Simulation summary

tetragonal Zr6PtPd in I4/mmm, (100) surface, 7.0 Å thick film by r2SCAN+D3(BJ)-ATM -> DOS near E_F (about ±0.2 eV) 1.338 states/eV per atom
Hf2Ga2Al in Fdd2, (100) surface, 7.0 Å film by HSE06 -> DOS near E_F (about ±0.2 eV) 0.466 states/eV per atom
orthorhombic WNiAl in Cmmm, (010) surface, 14.7 Å thick film by r2SCAN+rVV10 -> DOS near E_F (about ±0.2 eV) 0.851 states/eV per atom
rock-salt InSe in Fm-3m, (001) surface, 14.5 Å thick film by TASK -> DOS near E_F (about ±0.2 eV) 0.390 states/eV per atom
cubic MnRh2Ga in Fm-3m, (110) surface, 4.2 Å thick film by HISS (remark: doubtful) -> DOS near E_F (about ±0.2 eV) 0.270 states/eV per atom
B1 ScAs, (001) surface, 16.2 Å thick film by r²SCAN -> DOS near E_F (about ±0.2 eV) 0.088 states/eV per atom
Ta5Co in Cmmm, (010) surface, 13.3 Å film by r²SCAN -> DOS near E_F (about ±0.2 eV) 0.957 states/eV per atom
monoclinic VPdTe4 in Cm, two-dimensional crystal, 2 layers thick by HSE06+D3(BJ) -> DOS near E_F (about ±0.2 eV) 0.279 states/eV per atom, electron spin polarization in an energy window around E_F -16.63 %, maximum local spin moment 1.633 μ_B